Calculated properties

formula; case; method; remark; result
NiAl(110) (clean surface); "C atom (in CH3Cl2Si; bonded to 3 H and Si) of reacted SiMeCl3 (split into CH3Cl2Si (on Ni) and Cl (on Al and Ni)), coverage 1.08 per nm²"; RPBE ΔSCF on r2SCAN+rVV10 geometries; "its lab check passed, but had no case like this; other products may be lower"; C 1s core-level binding energy relative to EF (calibrated against one experimental peak) 284.04 eV
bare W(110) surface; "C atom (in C2H5; bonded to 3 H and C, and to W of the surface) of reacted GaEt3 (split into C4H10Ga (on W) and C2H5 (on W)), coverage 0.88 per nm²"; r2SCAN ΔSCF on r2SCAN+rVV10 geometries; "its lab check passed, but had no case like this; other products may be lower"; C 1s core-level binding energy relative to EF (calibrated against one experimental peak) 285.30 eV
bare Cu(111) surface; "C atom (in C6H15InN; bonded to 3 H and N; one of 2 alike) of reacted (3-dimethylaminopropyl)dimethylindium (split into C6H15InN (on Cu) and CH3 (on Cu)), coverage 1.14 per nm²"; PBEsol ΔSCF on r2SCAN+rVV10 geometries; "its lab check passed, but had no case like this; other products may be lower"; C 1s core-level binding energy relative to EF (calibrated against one experimental peak) 285.59 eV
(2×1)-reconstructed Si(100) surface with each dimer atom capped by one H; "C atom (in C6H15O3Si; bonded to 2 H, O and C; one of 3 alike) of the adsorbed product of the step Si-H* + Si(OEt)4 → Si-Si(OEt)3* + EtOH, coverage 0.85 per nm²"; HSE06 ΔSCF on r2SCAN+rVV10 geometries; "its lab check passed, but had no case like this; the product may have lower forms"; C 1s binding energy (referenced to the vacuum level of the adsorbate-free surface, calibrated to one measured line) 291.09 eV
bare CoSi2(111) slab whose topmost trilayer is Si–Co–Si; C atom (bonded to 2 F, and to Si and Co of the surface) of intact adsorbed CF2, coverage 0.91 per nm²; RPBE ΔSCF on r2SCAN+rVV10 geometries; "its lab check passed, but had no case like this; at best metastable, as a reacted form is lower"; C 1s core-level binding energy relative to EF (calibrated against one experimental peak) 286.55 eV
ZrO2(-111) (monoclinic, hydroxylated, bridging OH at 4.5 nm⁻²); "C atom (in C2H5S; bonded to 2 H, C and S) of reacted EtSH (split into C2H5S (on Zr) and H (on O)), coverage 0.75 per nm²"; HSE06 ΔSCF on r2SCAN+rVV10 geometries; "its lab check passed, but had no case like this; other products may be lower"; C 1s binding energy (referenced to the vacuum level of the adsorbate-free surface, calibrated to one measured line) 289.64 eV
α-cristobalite SiO2(101) with 4.9 single silanols per nm²; "C atom (in C8H11O2Si; bonded to H and 2 C; one of 5 alike) of the adsorbed product of the step O-H* + SiPh(OMe)3 → O-SiPh(OMe)2* + MeOH, coverage 0.61 per nm²"; r2SCAN ΔSCF on r2SCAN+rVV10 geometries; "its lab check passed, but had no case like this; the product may have lower forms"; C 1s binding energy (referenced to the vacuum level of the adsorbate-free surface, calibrated to one measured line) 290.40 eV
GaAs(110) (clean surface); "C atom (bonded to 3 H and C; one of 2 alike) of intact adsorbed acetylacetone (enol), coverage 0.74 per nm²"; r2SCAN ΔSCF on r2SCAN+rVV10 geometries; its lab check passed, but had no case like this; C 1s binding energy (referenced to the vacuum level of the adsorbate-free surface, calibrated to one measured line) 290.44 eV